{"compound": "Zn4SeS3", "space_group": "P-43m", "system": "Ca on Zn's site, an ordered alloy", "method": "DD-RSH-CAM", "closest calcium–sulfur distance, charge state +2 [Å]": 2.61, "off-center displacement of Ca (charge state +2) [Å]": 1.44, "closest calcium–sulfur distance, charge state 0 [Å]": 2.60, "off-center displacement of Ca (charge state 0) [Å]": 0.11}